[DFT (PBE)] monoclinic Rh2CoTe4 (C2/m): ΔH_f = -0.28 eV/atom